Calculated properties

According to r2SCAN+rVV10 shifted to the HSE06 gap, Ag6Br5Cl (P3m1) has an ordinary index no at 589 nm (E ⊥ c) of 2.11 and a RI at 589 nm (along c) of 2.23.
At the DFT (r2SCAN) level, Ba2Ca3Pd2 (C2/m) shows a calculated Eg of 0.00 eV.